Crystal, Space group, Case, Method, Remark, Result
A-lanthanum sesquioxide, -, "Cu-for-La substitution, lowest formation energy configuration for each q", DFT (r2SCAN), not checked against measurements, trap level E_t − E_v (0/-) 1.25 eV; pressure coefficient of ε(0/-1) − E_V 5 meV/GPa; d[E_C − ε(0/-1)]/dP -3 meV/GPa
"Ru (0001), bare", -, "reaction HfCp(NMe2)3 → C11H22HfN3* + H* (by C-H scission; HfCp(NMe2)3 = (cyclopentadienyl)tris(dimethylamido)hafnium) at a full inhibitor layer of trichloro(propyl)silane (bound by Si(nPr)Cl3 → SiC3H7Cl* + 2 Cl*; 1.3 per nm²), less one molecule per cell,, A = 1.57 nm², P = 10 Pa", transition-state theory on rev-vdW-DF2//r2SCAN+rVV10, "not checked against measurements; the inhibitors move aside, over an unknown barrier; with estimated vibrations", "log10 of the net rate per site in s⁻¹ at 150 °C, ignoring competing reactions 4.1; log10 of the net rate per site in s⁻¹ at 250 °C, ignoring competing reactions 4.1; log10 of the net rate per site in s⁻¹ at 350 °C, ignoring competing reactions 4.0"
CuH(g) + e⁻ → Cu(g) + H⁻(g), -, -, ωB97M-V//ωB97X-D3(BJ), not checked against measurements, thermodynamic energy threshold E_thr at 0 K 2.00 eV
bare (110)-oriented molybdenum surface, -, "ordered monolayer of the thiol C10H5F17S (R-SH → RS* + ½ H2, R = 1H,1H,2H,2H-perfluorodecyl), surface density 3.58 molecules per nm², 1 in each cell", rev-vdW-DF2, this kind of calculation missed its lab check; such tilts were far too large, chain tilt angle from the surface normal 27 degrees
"InGaZnO4 (amorphous, quench rate = 3 K/ps)", -, "O atom (bonded to 2 In, 1 Ga and 1 Zn; to 1 In, 1 Ga and 1 Zn without the defect; 2.44 Å from the defect) at interstitial H (charge -1; as H on metal; nearest metals In at 1.8 Å, Zn at 1.9 Å, Zn at 2.1 Å, Zn at 2.3 Å and In at 3.2 Å)", DFT (r2SCAN), "not checked against measurements; a learned potential made the glass; usually not the lowest form at this charge; includes a lasting rearrangement of the glass; without the cell's charged background, about 0.2 eV higher per unit of positive charge; with the core hole its sign may differ", "initial-state oxygen 1s core-electron binding energy minus its mean value in the film without defects -0.12 eV; ΔE_B(O 1s, initial state) with respect to the same site in the defect-free cell 0.13 eV"
amorphous ternary oxide containing indium and zinc in a mole ratio of 1 to 1, -, "Zn atom (bonded to 4 O at 1.92 to 2.12 Å), melt-quench model no. 2, without defects", HSE06 on r2SCAN geometries, such values missed their lab check; a learned potential made the glass, C_Q(⁶⁷Zn) 21.7 MHz
Si(100)-(2×1):H with one H on each dimer atom, -, "etch step (*Si)2(*SiH)SnF + HF(g) + H2O(g) → (*Si)(*SiH)SnF2 + *SiH + H2O(g) (HF breaking the Sn-Si back bond, with H2O as the proton's relay; Sn in place of the reacting Si atom), 1.18 nm^2 surface supercell", transition-state theory on HSE06-D3(BJ)//r2SCAN+rVV10, r2SCAN+rVV10 missed its lab check on barriers, log10 of the rate constant (s⁻¹) from the adsorbed state at 25 °C -16.1; log10 of the rate constant (s⁻¹) from the adsorbed state at 250 °C -4.1; log10 of the rate constant (s⁻¹) from the adsorbed state at 600 °C 2.3
rhombohedral lithium metaniobate, R3c, As-for-Nb substitution, r2SCAN with HSE06 band edges, -, "E_ZPL (hole capture, initial charge -2) 3.36 eV; reorganization energy for hole capture by the q = -2 defect 0.96 eV; mean energy of the phonons coupled to hole capture by a centre of charge -2 79 meV; lower-bound estimate of the Huang–Rhys parameter S for hole trapping in charge state -2 12.2; classical barrier for nonradiative hole capture in charge state -2 1.49 eV; emission FWHM at 300 K for hole capture in charge state -2 0.68 eV"
the reaction SiCl2F2* → SiCl2F* + F* on Ru/Si-terminated CsCl-type RuSi(110), -, -, rev-vdW-DF2, not checked against measurements, ΔE of reaction with adsorbates at infinite separation -0.61 eV
the aqueous cleavage of the Si-O bond of SiF3-OB(OH)2 (a cluster model of borosilicate glass) by water (helped by H3PO4), -, "3 further explicit waters, etchant at 1 mol/L, associative path", ωB97M-V/SMD//B3LYP-D4, "this method missed its lab check; in ωB97M-V/SMD it lies below a neighboring minimum, so is no barrier from that side", "Gibbs free energy of the second transition state (H transfer) relative to the separated reactants at 25 °C 18.6 kJ/mol; TS3 free energy referenced to the free reactants (H transfer, 25 °C) 37.7 kJ/mol"
P63mc 4H-SiC with 2.78% Bi occupancy of the C sublattice (1.3×10²¹ cm⁻³), -, "dopants: neutral and periodic, site: hexagonal, neighbors: 4 Si, lattice: undoped r2SCAN, site symmetry: 3m, SOC: off", TASK on r2SCAN geometries, "the same calculation in HSE06 missed its lab check; another form is close in energy, and other methods may prefer it", "computed carrier-induced bandgap shift at matched electron density (undoped host, uniform neutralising background) -0.035 eV; optical effective mass of the undoped host with the same number of electrons added in a jellium background 0.427 mₑ; bare free-carrier plasmon energy of the impurity-free host with the same number of added electrons in jellium 2.08 eV"
Al(acac)I2* → Al(acac)I* + I* on the Al/Rh-terminated RhAl(110) surface, -, acac: acetylacetonate, rev-vdW-DF2, this method puts whole depositions too far uphill; an adsorbate has partly split; a pose with a barely broken bond is lower, ΔE of reaction with adsorbates at infinite separation -0.02 eV
α-quartz silicon(IV) oxide, P3221, "Al-for-Si substitution adjacent to a Cu interstitial, charge -1, spin 1/2, about C2 symmetry, nucleus: Cu with 2 O at 2.07 Å and 1 Si at 2.30 Å, part of the defect and with the most spin", hybrid DFT (HSE06), this charge is never the stable one, Voronoi atomic spin population ρ 0.324 electrons; N_s↑ − N_s↓ in the atom's PAW sphere 0.119 electrons; p-projected spin magnetization within the atom's PAW sphere 0.031 electrons; d-projected spin magnetization within the atom's PAW sphere -0.049 electrons
"Mo(NMe2)4 adsorbed on bare θ-TaN(0001), ending in Ta", -, associative (non-dissociative) adsorption at 1.12 nm⁻², r2SCAN+rVV10, "the program warned about an electronic state; partly dissociated, with a bond stretched by over 18%; the surface is metastable, as it has a lower form; at best metastable, as a reacted form is lower in r2SCAN+rVV10", shortest bond from adsorbate Mo to surface Ta 2.54 Å; shortest bond from adsorbate C to surface Ta 2.64 Å; shortest bond from adsorbate N to surface Ta 2.19 Å; shortest bond from adsorbate H to surface Ta 2.13 Å; largest-magnitude change in Mo-N bond length on adsorption (signed) 0.486 Å; largest-magnitude change in C-H bond length on adsorption (signed) 0.035 Å
gas-phase DI channel e⁻ + SeBr3 → 2e⁻ + SeBr2⁺ + Br, -, -, B2GP-PLYP-D3(BJ)//ωB97X-D3(BJ), not checked against measurements, thermodynamic energy threshold E_thr at 0 K 9.60 eV
isolated Al adatom on cubic L1_2 Al3Li(110) with mixed Al/Li termination, -, most stable rearrangement of the surface atoms found with 1×1 periodicity, RPBE, the same calculation in r2SCAN missed its lab check on pure metals' adatoms; its lowest form is Al on Li's site plus Li adatom; this form of the face wouldn't be stable in equilibrium, hopping barrier across [001] measured from the deepest metastable state on the hop path 0.34 eV
fluorine substituting for oxygen in amorphous indium gallium zinc oxide (In:Ga:Zn = 2:3:1), -, "relative to half a molecule each of F2 and O2, electron chemical potential at the CBM, O site with original nearest neighbours Ga at 1.84, 1.87 Å and In at 2.07 Å", HISS, a learned potential made the glass; not checked against measurements; one site in one model, formation energy of the defect in the +1 charge state 0.07 eV
HF attack on a Si(OSiH3)(OH)2-OH cluster representing SiO2 with Si–O bond rupture in aqueous medium, -, "1 M etchant, 3 more waters treated explicitly, associative channel", r2SCAN-D4/SMD//B3LYP-D4, this method missed its lab check, free energy at 25 °C of the third activated complex (cleavage of the Si-O bond) with the separated reactants taken as zero 29.1 kJ/mol; ΔG_PC relative to isolated reactants (T = 25 °C) -8.7 kJ/mol
B1 magnesium monoxide, -, "C-for-O substitution, charge 0, spin 1, about D3d symmetry, nucleus: O with 6 Mg at 2.10 to 2.14 Å, 2.97 Å from the atom with the most spin, mean of 6 alike", PBEsol on HSE06 geometries, -, ¹⁷O A_iso -7.39 MHz; anisotropic ¹⁷O hyperfine coupling constant b (A∥ = a + 2b) -3.82 MHz; oxygen-17 quadrupole coupling constant (QCC) 0.36 MHz; Voronoi atomic spin population ρ 0.046 electrons
copper dialuminide (CuAl2), I4/mcm, "isolated 0.8 nm thick (100) slab, atomic layers: 8, termination: Al on both faces, as-cut spacing to next Al layer: 1.09 Å, adsorbate: ordered F on top face, coverage: 3.5 atoms/nm², temperature: 300 K, transport direction: [001]", DFT (r2SCAN), not checked against measurements, width-normalized ballistic conductance 7.70 G₀/nm; G_ballistic/A 0.746 ×10¹⁵ S/m²; specific ballistic conductance (G/A) divided by its bulk value 0.669; (σ/τ)/(σ/τ)_bulk at equal constant τ 0.517; ballistic conductance normalised by that of the bare film for the same transport direction 0.940
adsorbed gold atom on a freestanding β-Sb monolayer, -, -, hybrid DFT (HSE06), "such sites, shapes and spins missed their lab check", "total spin moment, charge state +1 0.0 μB; separation between the Au atom and its closest neighbour, Sb, for q = +1 2.76 Å; Δz of Au above the outermost atomic plane (q = +1) 1.30 Å; Q_B(Au) at q = +1 -0.23 e; total spin moment, charge state 0 1 μB; separation between the Au atom and its closest neighbour, Sb, for q = 0 2.59 Å"
adlayer of atomic Ni on Ni-terminated δ-Ni2Si(100) (axes b < a < c), -, cell cross-section 1.05 nm^2, rev-vdW-DF2, not checked against measurements; the program warned about an electronic state, "ΔE_f per adsorbate at 3.8 nm^-2 vs. Ni(s), mean 0.06 eV"
baddeleyite-type hafnium(IV) oxide, -, "Te-for-O substitution, O site with 3 Hf ligands, mean bond length 2.08 Å, net spin moment 1 μB when the charge is +3 and 0 μB when it is +2, metastable geometry at charge +3", hybrid DFT (HSE06), it has rearranged away from the named sites; one charge is never the lowest (negative U), "ΔQ (+3/+2) 2.43 amu^½ Å; max. atomic displacement, +3/+2 0.25 Å"
gas-phase dissociation Hf(NH2)(NMe2) → Hf(NMe2) + NH2, -, -, B2GP-PLYP-D3(BJ)//ωB97X-D3(BJ), not checked against measurements, dissociation energy at 0 K 4.46 eV
amorphous ternary oxide containing gallium and zinc in a mole ratio of 1 to 2, -, "O atom (bonded to 4 Zn; 2.78 Å from the defect) at interstitial H (charge -1; as H on metal; nearest metals Zn at 1.7 Å, Zn at 1.7 Å, Zn at 2.8 Å, Ga at 2.8 Å and Zn at 3.1 Å)", LAK on r2SCAN geometries, such values missed their lab check; a learned potential made the glass; usually not the lowest form at this charge, nuclear quadrupole coupling constant C_Q of ¹⁷O 2.81 MHz
"wz-AlN:Zn,Ti with 12.5% Zn and 12.5% Ti as percentages of all cation sites", -, "fully relaxed, single Al36Zn6Ti6N48 SQS, single domain", r2SCAN+rVV10, not checked against measurements, stiffness matrix element C11 356 GPa; stiffness matrix element C12 146 GPa; stiffness matrix element C13 121 GPa; stiffness matrix element C33 303 GPa; stiffness matrix element C44 103 GPa
cyclo[CH(SiCl2)CHCHCHCH] adsorbed on Si-terminated C54-TiSi2(111), -, -, rev-vdW-DF2, this method missed its lab check, "formation energy relative to HCl(g), SiH4(g), CH4(g) and H2(g) 3.22 eV"
half-Heusler MgPtSb, F-43m, r2SCAN structure, LAK + Boltzmann transport with a constant relaxation time, the same calculation in r2SCAN missed its lab check on Hall coefficients for a constant mean free path, ordinary Hall coefficient for ω_cτ ≪ 1 at 295 K (R_H < 0 for electrons) 1.85 ×10⁻¹⁰ m³/C
alpha-aluminum(III) oxide, -, "Os-for-Al substitution, net magnetization 1 μB (q = 0), 0 μB (q = -1)", DD-r2SCAN, "such barriers missed their lab check, and real ones can be far lower", "classical e⁻ capture barrier (CCD curve crossing, q_initial = 0) 2.20 eV; Marcus barrier for conduction-band electron capture by the 0 charge state 1.88 eV"
substitutional fluorine impurity (F_O) in an amorphous oxide of Ga and Zn in the atomic ratio 2:1, -, "O site with bond lengths of 1.85, 2.03 Å (O–Ga) and 2.12, 2.15 Å (O–Zn) before defect formation, ε_F at the CBM, μ = ½E(F2) and ½E(O2)", DD-PBE0, a learned potential made the glass; not checked against measurements; one site in one model; includes a lasting rearrangement of the glass, formation energy of the defect in the -1 charge state 0.05 eV
gas-phase DI channel e⁻ + GeBrI → 2e⁻ + GeBr⁺ + I, -, -, B2GP-PLYP-D3(BJ)//ωB97X-D3(BJ), not checked against measurements, thermodynamic energy threshold E_thr at 0 K 10.03 eV
bare W(110), -, "reaction HfCp(NMe2)3 → C11H22HfN3* + H* (by C-H scission; HfCp(NMe2)3 = (cyclopentadienyl)tris(dimethylamido)hafnium) at a full inhibitor layer of methanethiol (bound by MeSH → CH3S* + ½ H2; 8.1 per nm²), 1.48 nm² cell", r2SCAN+rVV10, not checked against measurements, "ΔE‡ relative to the separated reactants 2.67 eV; E_TS − E_IS, with the adsorbed state as initial state (IS) 3.42 eV; change in transition-state energy on inhibition, inhibited minus uninhibited, most favourable site on each surface 5.89 eV"